Relaxed structures from a DFT study of these cases:
- a Ga vacancy with added 3 H near the interface of Al2O3 on GaN(0001)
- a Ga vacancy near the interface of Al2O3 on GaN(0001)

They can include metastable forms and reference structures, such as a clean host or a free molecule. Learned potentials proposed many of the starting structures, and made any amorphous part.

A periodic cell (Al52Ga74H7N75O79, charge +4), relaxed in r2SCAN:
287
Lattice="11.4785 0 0 -0.4415 11.47 0 -0.3313 -0.3754 23.6772" pbc="T T T"
N 8.739 2.457 0.126
N 2.534 4.005 0.07
N 10.944 4.781 0.097
N 7.857 5.494 0.059
N 0.793 10.087 0.051
N 6.545 0.158 0.232
N 0.34 1.681 0.196
N 4.746 6.257 0.178
N 1.68 7.061 0.249
N 6.966 8.541 0.152
N 3.908 9.365 0.179
N 5.623 3.218 0.318
N 10.043 7.833 0.298
N 9.158 10.892 0.295
Ga 5.156 1.421 0.697
Ga 2.161 2.199 0.684
Ga 10.483 3.011 0.748
Ga 7.409 3.749 0.724
Ga 2.546 10.621 0.717
Ga 8.299 0.73 0.846
Ga 4.283 4.491 0.783
Ga 1.212 5.237 0.768
Ga 9.582 6.004 0.784
Ga 6.552 6.746 0.772
Ga 3.479 7.575 0.795
Ga 0.34 8.352 0.818
Ga 5.675 9.814 0.806
Ga 10.966 11.334 0.793
Ga 8.681 9.083 0.871
N 5.192 1.43 2.695
N 2.114 2.207 2.661
N 10.505 2.974 2.711
N 7.414 3.735 2.727
N 1.224 5.257 2.723
N 9.616 6.014 2.744
N 6.533 6.786 2.739
N 3.442 7.558 2.739
N 2.549 10.621 2.725
N 8.289 0.695 2.779
N 4.303 4.495 2.755
N 0.36 8.33 2.789
N 8.723 9.091 2.799
N 5.66 9.853 2.751
N 10.966 11.367 2.776
Ga 3.428 0.952 3.321
Ga 0.36 1.716 3.339
Ga 5.646 3.215 3.33
Ga 3.892 9.34 3.34
Ga 0.813 10.101 3.323
Ga 6.521 0.17 3.367
Ga 8.748 2.476 3.376
Ga 2.537 3.977 3.36
Ga 10.944 4.751 3.375
Ga 7.852 5.511 3.367
Ga 4.768 6.281 3.362
Ga 1.689 7.023 3.367
Ga 10.047 7.797 3.364
Ga 6.962 8.565 3.396
Ga 9.167 10.877 3.379
N 6.509 0.179 5.318
N 3.438 0.978 5.272
N 0.346 1.727 5.297
N 8.743 2.471 5.332
N 5.65 3.233 5.295
N 2.542 3.978 5.319
N 10.943 4.762 5.336
N 7.845 5.516 5.319
N 4.76 6.291 5.316
N 1.683 7.012 5.312
N 10.028 7.793 5.311
N 6.977 8.582 5.341
N 3.901 9.331 5.286
N 9.154 10.882 5.327
N 0.779 10.109 5.524
Ga 11.301 0.005 5.941
Ga 5.198 1.468 5.947
Ga 4.314 4.503 5.927
Ga 2.719 10.681 5.935
Ga 8.268 0.69 5.962
Ga 2.101 2.207 5.979
Ga 10.504 2.991 5.983
Ga 7.408 3.742 5.955
Ga 1.231 5.244 5.995
Ga 9.597 6.017 5.974
Ga 6.528 6.797 5.954
Ga 3.431 7.561 5.954
Ga 0.299 8.157 5.979
Ga 8.743 9.091 5.975
Ga 5.654 9.855 5.958
H 0.907 10.028 6.556
N 2.672 10.667 7.827
N 11.312 0.002 7.89
N 8.282 0.671 7.91
N 5.178 1.46 7.885
N 2.095 2.201 7.933
N 10.517 2.965 7.939
N 7.418 3.74 7.898
N 4.316 4.51 7.868
N 9.6 6.022 7.918
N 6.541 6.811 7.893
N 3.427 7.566 7.894
N 0.321 8.188 7.877
N 8.766 9.092 7.92
N 5.638 9.87 7.899
N 1.225 5.252 7.959
H 0.089 10.784 8.181
Ga 8.74 2.452 8.549
Ga 5.642 3.235 8.509
Ga 4.771 6.297 8.496
Ga 6.985 8.599 8.531
Ga 3.839 9.351 8.544
Ga 6.504 0.197 8.553
Ga 3.413 0.913 8.592
Ga 2.586 3.975 8.56
Ga 10.908 4.759 8.593
Ga 7.844 5.525 8.572
Ga 1.679 7.074 8.595
Ga 10.085 7.799 8.609
Ga 9.16 10.873 8.6
Ga 0.352 1.709 8.659
H 0.857 9.863 9.702
N 5.635 3.253 10.422
N 4.784 6.318 10.408
N 6.994 8.665 10.448
N 6.488 0.244 10.489
N 3.397 0.916 10.533
N 8.744 2.444 10.477
N 2.607 3.964 10.507
N 7.813 5.532 10.52
N 10.069 7.747 10.549
N 3.854 9.365 10.47
N 9.222 10.881 10.527
N 0.349 1.629 10.628
N 10.877 4.743 10.554
N 1.699 7.02 10.563
N 0.808 9.977 10.717
Ga 1.226 5.208 11.023
Ga 7.392 3.721 11.058
Ga 4.377 4.556 11.082
Ga 6.506 6.865 11.097
Ga 3.485 7.583 11.108
Ga 8.771 9.11 11.126
Ga 5.629 9.919 11.073
Ga 8.27 0.672 11.19
Ga 5.146 1.52 11.169
Ga 2.126 2.207 11.231
Ga 10.473 2.932 11.164
Ga 2.567 10.608 11.241
Ga 9.53 6.016 11.299
Ga 0.327 8.183 11.328
Ga -0.525 11.281 11.341
H 8.304 0.571 12.719
O 1.109 5.035 12.843
O 6.596 7.4 12.838
O 4.798 1.944 12.923
O 7.327 3.36 12.862
O 4.812 4.795 12.893
O 3.893 7.505 12.89
O 9.086 8.961 12.934
O 5.324 10.004 12.871
O 1.83 2.452 13.049
O 10.397 3.007 13.076
O 9.046 6.135 13.131
O -0.252 10.725 13.114
O 2.555 10.828 13.09
O 0.232 7.842 13.19
Al 5.612 3.314 13.736
Al 8.147 7.674 13.695
Al 0.505 3.603 13.806
Al 5.302 8.394 13.823
Al 8.73 2.907 13.892
Al 4.049 6.059 13.923
Al 4.157 10.904 13.947
Al 0.859 6.376 13.97
Al 10.572 9.204 14.116
Al 1.134 11.142 14.335
Al 2.834 2.402 14.538
O 8.661 1.328 14.733
O -0.275 5.223 14.832
O 2.453 6.192 14.763
O 4.113 3.625 14.945
Al 9.363 5.742 14.912
O 6.966 8.639 14.857
O 5.551 0.485 14.988
O 4.254 9.433 14.974
O 5.095 6.866 15.063
O 9.663 7.633 15.102
O 3.06 0.725 15.185
O 0.421 0.781 15.216
O 6.664 2.986 15.206
O 8.99 4.025 15.18
O 0.706 9.615 15.238
O 9.44 10.253 15.235
Al 10.142 0.509 15.389
O 1.359 3.146 15.362
Al 7.036 1.185 15.584
O 7.56 5.975 15.609
Al 7.953 9.655 15.957
Al 6.51 7.328 16.13
Al 7.473 4.25 16.245
Al 4.516 0.84 16.471
Al 2.439 6.518 16.503
Al 0.6 2.008 16.639
Al -0.136 5.103 16.641
O 7.258 11.118 16.567
Al 4.327 3.986 16.673
Al 4.08 9.178 16.665
O 10.303 1.498 16.844
O 0.744 6.574 16.839
O 2.608 8.232 16.863
Al 0.97 9.067 16.894
O 9.744 5.835 16.974
Al 9.619 7.622 17.021
O 7.969 8.277 17.087
O 6.137 1.462 17.195
O 3.784 2.376 17.178
O 5.91 4.596 17.259
O 3.204 5.208 17.41
O 5.335 8.075 17.352
O 10.756 8.915 17.449
O 0.043 3.605 17.529
O 3.973 10.775 17.462
O 8.471 3.848 17.77
Al 9.499 2.47 18.046
Al 7.121 0.382 18.078
O 1.524 1.406 18.123
O 1.55 9.858 18.483
Al 9.047 5.382 18.701
O 8.451 1.208 18.794
Al 3.135 2.271 18.798
Al 5.887 4.703 19.049
O 9.684 7.223 19.023
Al 5.068 7.701 19.062
Al 10.258 9.32 19.122
Al 1.516 -0.033 19.224
O 5.891 10.814 19.262
O -0.642 11.041 19.323
Al 0.288 3.483 19.395
O 2.128 3.665 19.373
Al 2.919 5.323 19.353
O 4.647 6.026 19.401
O 1.65 6.64 19.445
O 8.672 10.143 19.384
Al 4.079 10.669 19.355
O 10.543 2.209 19.495
O 4.816 3.311 19.495
O 10.666 4.954 19.513
O 3.741 8.824 19.453
O 3.387 0.643 19.613
Al 9.84 0.514 19.69
O 7.488 5.218 19.695
Al 1.933 8.446 19.651
Al -0.212 6.679 19.836
O 6.492 8.107 19.948
Al 7.097 9.707 19.878
O 0.101 8.519 20.093
O 1.588 -0.266 21.154
Al 5.202 2.961 21.206
O 0.536 3.607 21.322
O 3.04 5.145 21.284
O 3.981 10.633 21.327
O 9.29 0.644 21.428
O 6.645 2.063 21.452
O 2.029 8.647 21.479
O 3.511 2.328 21.601
O 8.917 3.844 21.576
O 5.766 4.702 21.58
Al 7.566 5.114 21.623
O 10.785 6.328 21.58
Al 3.192 0.474 21.659
O 8.005 6.895 21.74
O 7.228 9.758 21.656
Al 2.247 3.65 21.84
O 4.828 7.623 21.758
O 10.018 9.266 21.764
Al 0.469 9.593 21.755
Al 8.311 2.13 21.91
Al 10.586 4.517 21.867
Al 6.625 8.062 21.874
Al 4.468 5.881 21.983
Al 3.664 9 21.981
Al 9.615 7.525 22.138
Al 8.754 10.481 22.141
H 6.237 -0.235 22.886
H -0.015 1.276 22.851
H 1.336 6.722 22.905
N 3.098 0.514 23.657

A periodic cell (Al52Ga74H7N75O79, charge +4), relaxed in r2SCAN:
287
Lattice="11.4785 0 0 -0.4415 11.47 0 -0.3313 -0.3754 23.6772" pbc="T T T"
N 0.79 10.095 0.03
N 8.738 2.464 0.132
N 2.532 4.013 0.073
N 10.943 4.79 0.104
N 7.857 5.501 0.069
N 6.541 0.165 0.239
N 0.34 1.694 0.184
N 4.744 6.265 0.185
N 1.681 7.068 0.24
N 6.963 8.547 0.154
N 3.906 9.372 0.175
N 5.622 3.224 0.35
N 10.038 7.84 0.288
N 9.151 10.897 0.284
Ga 5.149 1.421 0.71
Ga 2.159 2.203 0.689
Ga 7.414 3.756 0.734
Ga 2.538 10.627 0.72
Ga 8.299 0.732 0.849
Ga 10.486 3.017 0.752
Ga 4.276 4.502 0.79
Ga 1.211 5.252 0.775
Ga 9.583 6.019 0.792
Ga 6.551 6.754 0.778
Ga 3.472 7.588 0.802
Ga 0.338 8.364 0.811
Ga 5.669 9.818 0.812
Ga 10.965 11.342 0.781
Ga 8.682 9.089 0.874
N 5.189 1.438 2.707
N 2.115 2.216 2.666
N 10.507 2.985 2.714
N 7.414 3.745 2.737
N 1.226 5.273 2.731
N 6.532 6.794 2.745
N 3.438 7.571 2.747
N 2.543 10.631 2.699
N 10.956 11.384 2.734
N 8.289 0.702 2.781
N 4.302 4.504 2.762
N 9.619 6.028 2.754
N 0.358 8.339 2.754
N 8.726 9.096 2.802
N 5.657 9.859 2.756
Ga 3.42 0.941 3.333
Ga 0.357 1.707 3.339
Ga 5.644 3.22 3.339
Ga 3.878 9.361 3.349
Ga 6.523 0.175 3.371
Ga 8.752 2.48 3.378
Ga 2.531 3.985 3.365
Ga 10.947 4.76 3.382
Ga 7.857 5.524 3.375
Ga 4.764 6.295 3.365
Ga 1.673 7.053 3.382
Ga 10.069 7.816 3.381
Ga 6.966 8.576 3.4
Ga 0.798 10.114 3.382
Ga 9.182 10.886 3.377
N 6.517 0.187 5.321
N 3.425 0.956 5.291
N 0.347 1.712 5.299
N 8.745 2.477 5.334
N 5.647 3.232 5.304
N 2.535 3.994 5.324
N 10.946 4.762 5.34
N 7.856 5.527 5.325
N 4.76 6.297 5.317
N 1.667 7.055 5.332
N 10.069 7.822 5.332
N 6.972 8.592 5.345
N 3.88 9.357 5.301
N 0.787 10.122 5.337
N 9.173 10.887 5.327
Ga 11.376 -0.065 5.928
Ga 5.184 1.455 5.945
Ga 4.31 4.509 5.928
Ga 3.427 7.578 5.95
Ga 2.56 10.636 5.907
Ga 8.286 0.688 5.957
Ga 2.096 2.211 5.972
Ga 10.514 2.982 5.981
Ga 7.412 3.749 5.955
Ga 1.223 5.284 5.997
Ga 9.622 6.048 5.975
Ga 6.531 6.806 5.954
Ga 0.346 8.342 6.018
Ga 8.749 9.098 5.969
Ga 5.639 9.869 5.952
N 11.311 -0.02 7.882
N 8.283 0.676 7.909
N 5.172 1.448 7.889
N 2.094 2.199 7.93
N 10.525 2.956 7.94
N 7.42 3.739 7.9
N 4.317 4.507 7.867
N 9.608 6.022 7.92
N 6.545 6.81 7.893
N 3.436 7.569 7.894
N 0.346 8.255 7.922
N 8.776 9.088 7.922
N 5.658 9.878 7.899
N 2.655 10.65 7.851
N 1.227 5.266 7.961
H 1.753 10.268 8.133
H 0.003 10.689 8.175
Ga 8.745 2.454 8.543
Ga 5.643 3.229 8.503
Ga 4.774 6.293 8.493
Ga 6.996 8.603 8.522
Ga 3.913 9.332 8.543
Ga 6.511 0.2 8.552
Ga 3.428 0.949 8.598
Ga 2.58 3.979 8.554
Ga 10.914 4.756 8.591
Ga 7.85 5.528 8.568
Ga 1.68 7.087 8.599
Ga 10.107 7.801 8.601
Ga 9.151 10.874 8.587
Ga 0.357 1.687 8.653
H 0.778 9.815 9.732
N 5.635 3.244 10.416
N 4.787 6.315 10.405
N 6.997 8.66 10.446
N 6.493 0.242 10.494
N 3.397 0.908 10.531
N 8.747 2.438 10.476
N 2.609 3.959 10.502
N 7.815 5.526 10.517
N 3.861 9.365 10.466
N 9.223 10.875 10.525
N 0.35 1.618 10.625
N 10.883 4.736 10.552
N 1.705 7.017 10.57
N 10.074 7.74 10.551
N 0.798 9.967 10.742
Ga 7.393 3.716 11.05
Ga 1.233 5.204 11.021
Ga 4.382 4.552 11.075
Ga 6.512 6.86 11.091
Ga 3.492 7.581 11.104
Ga 8.776 9.098 11.118
Ga 5.638 9.913 11.074
Ga 8.276 0.667 11.172
Ga 5.147 1.516 11.168
Ga 2.127 2.202 11.224
Ga 10.481 2.926 11.158
Ga 2.568 10.598 11.236
Ga 9.533 6.01 11.294
Ga 0.325 8.166 11.341
Ga -0.53 11.278 11.351
H 8.326 0.562 12.713
O 1.114 5.031 12.842
O 6.598 7.401 12.833
O 4.791 1.941 12.922
O 7.329 3.349 12.854
O 4.818 4.792 12.888
O 3.899 7.506 12.887
O 9.089 8.961 12.931
O 5.326 10.007 12.871
O 1.83 2.446 13.042
O 10.401 3.004 13.072
O 9.049 6.133 13.129
O -0.258 10.73 13.125
O 2.553 10.82 13.085
O 0.233 7.836 13.201
Al 5.613 3.309 13.729
Al 8.15 7.672 13.691
Al 0.51 3.598 13.801
Al 5.303 8.397 13.82
Al 8.734 2.909 13.885
Al 4.057 6.059 13.916
Al 4.154 10.907 13.945
Al 0.865 6.369 13.973
Al 10.573 9.2 14.12
Al 1.137 11.135 14.337
Al 2.843 2.394 14.523
O 8.664 1.318 14.71
O -0.271 5.218 14.833
O 2.463 6.188 14.759
O 4.118 3.618 14.939
Al 9.367 5.741 14.909
O 6.968 8.641 14.852
O 5.555 0.482 14.985
O 4.254 9.434 14.971
O 5.099 6.865 15.058
O 9.663 7.634 15.101
O 3.068 0.718 15.175
O 0.428 0.775 15.224
O 6.672 2.983 15.197
O 8.991 4.024 15.176
O 0.707 9.609 15.238
O 9.442 10.252 15.235
Al 10.149 0.508 15.382
O 1.369 3.139 15.353
Al 7.039 1.183 15.577
O 7.563 5.976 15.606
Al 7.953 9.657 15.953
Al 6.512 7.33 16.126
Al 7.473 4.25 16.238
Al 4.521 0.84 16.467
Al 2.447 6.521 16.498
Al 0.603 2.014 16.633
Al -0.13 5.113 16.642
O 7.263 11.122 16.562
Al 4.323 3.985 16.667
Al 4.082 9.181 16.662
O 10.297 1.516 16.826
O 0.747 6.591 16.821
O 2.615 8.233 16.864
Al 0.969 9.054 16.893
O 9.748 5.839 16.972
Al 9.617 7.624 17.02
O 7.967 8.279 17.084
O 6.14 1.466 17.189
O 3.784 2.374 17.174
O 5.908 4.597 17.247
O 5.337 8.078 17.348
O 3.2 5.206 17.405
O 10.753 8.916 17.45
O 0.057 3.613 17.524
O 3.975 10.778 17.46
O 8.469 3.853 17.765
Al 9.495 2.474 18.041
Al 7.122 0.384 18.073
O 1.522 1.407 18.119
O 1.549 9.858 18.479
Al 9.046 5.385 18.698
O 8.451 1.212 18.788
Al 3.127 2.27 18.789
Al 5.886 4.709 19.035
O 9.678 7.225 19.023
Al 5.067 7.704 19.058
Al 10.254 9.324 19.123
Al 1.515 -0.033 19.22
O 5.891 10.819 19.258
O -0.646 11.045 19.321
Al 0.287 3.489 19.392
O 2.129 3.666 19.374
Al 2.92 5.325 19.351
O 4.647 6.028 19.391
O 1.648 6.641 19.438
O 3.742 8.828 19.448
O 8.667 10.148 19.379
Al 4.078 10.672 19.354
O 10.542 2.214 19.486
O 4.82 3.318 19.486
O 10.667 4.958 19.503
O 3.389 0.649 19.61
Al 1.934 8.448 19.647
Al 9.838 0.519 19.688
O 7.485 5.218 19.692
Al -0.214 6.682 19.835
O 6.491 8.108 19.945
Al 7.093 9.709 19.874
O 0.1 8.519 20.089
O 1.59 -0.261 21.145
Al 5.2 2.971 21.193
O 0.533 3.615 21.322
O 3.041 5.15 21.282
O 3.98 10.638 21.323
O 9.283 0.65 21.424
O 6.638 2.073 21.467
O 2.03 8.65 21.472
O 3.515 2.338 21.602
O 8.916 3.848 21.579
O 5.763 4.706 21.589
Al 7.563 5.117 21.619
O 10.778 6.329 21.576
Al 3.192 0.48 21.657
O 7.997 6.895 21.738
O 10.009 9.269 21.749
Al 0.469 9.597 21.75
O 7.219 9.762 21.652
Al 2.245 3.657 21.842
O 4.826 7.626 21.755
Al 8.308 2.135 21.916
Al 10.585 4.522 21.875
Al 6.62 8.066 21.873
Al 4.465 5.886 21.99
Al 3.663 9.005 21.98
Al 9.609 7.53 22.132
Al 8.747 10.484 22.134
H -0.009 1.301 22.838
H 6.229 -0.228 22.893
H 1.345 6.725 22.896
N 3.097 0.523 23.653

A periodic cell (Al52Ga74H7N75O79), relaxed in r2SCAN:
287
Lattice="11.4785 0 0 -0.4415 11.47 0 -0.3313 -0.3754 23.6772" pbc="T T T"
N 7.858 5.499 0.035
N 0.791 10.089 0.031
N 8.736 2.46 0.105
N 2.525 4.007 0.074
N 10.951 4.788 0.117
N 6.959 8.556 0.147
N 6.535 0.174 0.226
N 0.334 1.69 0.184
N 4.747 6.266 0.166
N 1.683 7.063 0.246
N 3.903 9.367 0.185
N 10.043 7.835 0.289
N 9.151 10.891 0.282
Ga 5.157 1.485 0.672
Ga 2.158 2.196 0.695
Ga 7.351 3.74 0.672
Ga 4.31 4.47 0.749
Ga 2.543 10.629 0.74
Ga 8.294 0.735 0.845
Ga 10.471 3.011 0.762
Ga 1.222 5.243 0.794
Ga 9.573 6.004 0.798
Ga 6.553 6.752 0.771
Ga 3.481 7.575 0.814
Ga 0.341 8.358 0.828
Ga 5.666 9.83 0.826
Ga 10.964 11.339 0.792
Ga 8.679 9.085 0.88
N 5.181 1.443 2.659
N 2.112 2.204 2.662
N 10.496 2.977 2.711
N 7.391 3.73 2.671
N 4.306 4.491 2.71
N 1.226 5.261 2.735
N 9.608 6.014 2.746
N 6.529 6.789 2.73
N 3.438 7.564 2.748
N 2.538 10.624 2.7
N 10.95 11.378 2.734
N 8.28 0.696 2.771
N 0.353 8.33 2.763
N 8.717 9.092 2.8
N 5.644 9.857 2.76
Ga 3.428 0.935 3.344
Ga 0.353 1.707 3.341
Ga 5.636 3.214 3.333
Ga 6.501 0.187 3.369
Ga 8.723 2.487 3.366
Ga 2.548 3.975 3.356
Ga 10.94 4.752 3.381
Ga 7.837 5.499 3.358
Ga 4.761 6.274 3.356
Ga 1.677 7.039 3.379
Ga 10.052 7.803 3.375
Ga 6.95 8.571 3.405
Ga 3.864 9.36 3.375
Ga 0.797 10.115 3.394
Ga 9.17 10.886 3.382
N 6.509 0.18 5.317
N 3.415 0.931 5.295
N 0.346 1.708 5.295
N 8.737 2.469 5.323
N 5.64 3.219 5.293
N 2.541 3.98 5.315
N 10.941 4.752 5.336
N 7.847 5.513 5.31
N 4.759 6.288 5.31
N 1.669 7.031 5.325
N 10.052 7.803 5.325
N 6.963 8.589 5.348
N 3.858 9.353 5.317
N 0.773 10.103 5.338
N 9.17 10.882 5.328
Ga 11.38 -0.071 5.924
Ga 7.401 3.734 5.95
Ga 4.316 4.498 5.925
Ga 6.53 6.794 5.948
Ga 0.343 8.308 5.926
Ga 8.278 0.68 5.958
Ga 5.172 1.441 5.956
Ga 2.106 2.195 5.97
Ga 10.505 2.967 5.971
Ga 1.228 5.253 5.981
Ga 9.607 6.022 5.961
Ga 3.433 7.569 5.95
Ga 8.743 9.092 5.964
Ga 5.62 9.867 5.966
Ga 2.534 10.625 6.027
N 11.338 0.004 7.879
N 8.296 0.665 7.914
N 5.171 1.454 7.901
N 2.101 2.198 7.934
N 10.511 2.968 7.935
N 7.417 3.739 7.9
N 4.32 4.513 7.87
N 9.613 6.03 7.915
N 6.551 6.812 7.893
N 3.434 7.569 7.902
N 0.344 8.206 7.886
N 8.775 9.092 7.92
N 5.632 9.872 7.912
N 2.513 10.622 7.924
N 1.224 5.242 7.957
H 0.702 9.13 8.131
H 0.217 10.893 8.142
Ga 6.502 0.199 8.547
Ga 8.734 2.451 8.537
Ga 5.634 3.227 8.501
Ga 2.586 3.965 8.54
Ga 4.778 6.303 8.486
Ga 6.976 8.617 8.51
Ga 3.813 9.395 8.532
Ga 3.398 0.872 8.575
Ga 0.357 1.723 8.63
Ga 10.906 4.755 8.577
Ga 7.847 5.525 8.553
Ga 1.714 7.015 8.578
Ga 10.054 7.79 8.595
Ga 9.185 10.873 8.58
H 0.958 9.966 9.746
N 5.64 3.256 10.429
N 4.792 6.321 10.411
N 7.007 8.662 10.445
N 6.497 0.247 10.501
N 8.746 2.45 10.477
N 2.61 3.969 10.506
N 7.823 5.53 10.518
N 10.083 7.75 10.545
N 3.864 9.374 10.489
N 9.237 10.883 10.522
N 3.406 0.922 10.55
N 0.354 1.637 10.626
N 10.883 4.742 10.555
N 1.707 7.02 10.562
N 0.832 9.997 10.759
Ga 7.397 3.717 11.048
Ga 1.234 5.203 11.006
Ga 5.647 9.917 11.049
Ga 10.477 2.928 11.143
Ga 4.387 4.557 11.066
Ga 6.522 6.868 11.068
Ga 3.504 7.588 11.087
Ga 8.786 9.109 11.096
Ga 8.285 0.668 11.171
Ga 5.155 1.524 11.162
Ga 2.138 2.209 11.211
Ga -0.074 -0.178 11.325
Ga 9.538 6.011 11.276
Ga 0.342 8.185 11.3
Ga 2.601 10.625 11.259
H 8.344 0.603 12.705
O 1.102 5.03 12.839
O 6.603 7.383 12.833
O 4.81 1.938 12.94
O 7.324 3.375 12.874
O 4.778 4.778 12.912
O 3.893 7.505 12.891
O 9.094 8.97 12.925
O 5.36 9.989 12.873
O 1.837 2.455 13.052
O 10.395 3.002 13.081
O 9.048 6.135 13.136
O -0.244 10.733 13.117
O 2.585 10.848 13.135
O 0.235 7.851 13.19
Al 5.608 3.312 13.74
Al 8.159 7.678 13.665
Al 0.506 3.591 13.792
Al 5.315 8.372 13.804
Al 8.728 2.904 13.887
Al 4.036 6.062 13.918
Al 4.206 10.879 13.94
Al 0.845 6.371 13.954
Al 10.579 9.22 14.087
Al 1.143 11.164 14.332
Al 2.835 2.419 14.542
O 8.646 1.332 14.751
O -0.29 5.231 14.83
O 2.438 6.196 14.763
Al 9.343 5.736 14.918
O 6.977 8.62 14.854
O 5.522 0.479 15.019
O 4.118 3.61 14.997
O 4.279 9.414 14.976
O 5.095 6.851 15.06
O 9.65 7.628 15.106
O 0.41 0.8 15.185
O 6.648 2.984 15.227
O 8.977 4.017 15.187
O 0.714 9.642 15.242
O 9.442 10.253 15.229
O 3.018 0.776 15.257
Al 10.139 0.512 15.374
O 1.351 3.164 15.365
Al 7.015 1.182 15.595
O 7.536 5.944 15.657
Al 7.958 9.645 15.949
Al 6.507 7.319 16.128
Al 7.46 4.225 16.291
Al 4.485 0.853 16.506
Al 2.428 6.502 16.508
Al 0.621 1.985 16.642
Al -0.151 5.071 16.634
O 7.244 11.097 16.56
Al 4.343 3.974 16.728
Al 4.078 9.165 16.665
O 10.315 1.454 16.846
O 2.592 8.227 16.843
O 0.749 6.513 16.884
Al 0.979 9.104 16.895
O 9.736 5.829 16.965
Al 9.622 7.614 17.023
O 7.97 8.275 17.088
O 6.141 1.45 17.211
O 3.811 2.384 17.291
O 5.921 4.533 17.37
O 3.227 5.224 17.417
O 5.331 8.056 17.351
O 10.769 8.906 17.439
O -0.005 3.565 17.515
O 3.974 10.76 17.46
O 8.499 3.827 17.777
Al 9.547 2.463 18.036
Al 7.136 0.373 18.081
O 1.498 1.401 18.125
O 1.555 9.862 18.477
Al 9.059 5.367 18.7
O 8.484 1.192 18.764
Al 3.304 2.331 18.983
O 9.695 7.229 19.006
Al 5.07 7.681 19.066
Al 10.264 9.307 19.12
Al 1.526 -0.015 19.209
Al 5.891 4.645 19.201
O 5.899 10.799 19.253
O -0.636 11.025 19.311
Al 0.307 3.472 19.387
O 2.132 3.685 19.353
Al 2.924 5.328 19.375
O 4.645 6.016 19.423
O 3.743 8.816 19.421
O 8.674 10.127 19.351
Al 4.085 10.657 19.361
O 10.555 2.203 19.506
O 10.703 4.965 19.455
O 1.668 6.649 19.455
O 3.392 0.609 19.599
Al 9.856 0.504 19.68
O 4.809 3.277 19.674
O 7.533 5.216 19.706
Al 1.94 8.452 19.652
Al -0.199 6.672 19.82
O 6.497 8.097 19.937
Al 7.107 9.692 19.866
O 0.111 8.509 20.081
O 1.576 -0.276 21.136
O 6.728 2.087 21.339
O 0.532 3.625 21.31
O 3.039 5.143 21.302
O 3.974 10.625 21.323
O 9.318 0.632 21.412
O 3.399 2.29 21.544
O 5.802 4.776 21.53
O 2.037 8.654 21.471
Al 5.238 2.943 21.557
O 8.957 3.86 21.577
O 10.782 6.323 21.56
O 7.235 9.763 21.636
Al 3.161 0.461 21.676
Al 7.599 5.135 21.652
O 8.018 6.924 21.725
O 4.826 7.645 21.74
O 10.019 9.266 21.736
Al 0.471 9.595 21.763
Al 8.342 2.136 21.895
Al 2.231 3.647 21.864
Al 10.603 4.522 21.912
Al 6.627 8.072 21.888
Al 4.474 5.899 21.983
Al 3.662 9.007 22.011
Al 9.625 7.53 22.142
Al 8.758 10.481 22.142
H -0.019 1.294 22.84
H 6.238 -0.231 22.882
H 1.349 6.715 22.903
N 3.09 0.513 23.645
N 5.257 2.867 23.645
